Calculated properties

## SiGe (space group P-6m2)
HSE06 results
volume: 21 Å3/atom

## monoclinic FeCo<sub>4</sub>Pd (space group P2/m)
PBEsol+SOC results
magnetic moment per atom: 1.6 Bohr magnetons per atom